First-principles data

DD-r2SCAN run on monoclinic HfO2 in P2_1/c, #14, magnesium replacing hafnium, net spin 2 μB at charge +2 and 1 μB at charge +1 (remark: the same atoms are lower as another defect; from an extrapolated curve; such values missed their lab check) finished: lattice relaxation energy in charge state +2, starting from the relaxed structure of charge state +1 = 1.18 eV, SHR in charge state +2, from the geometry of charge state +1 = 38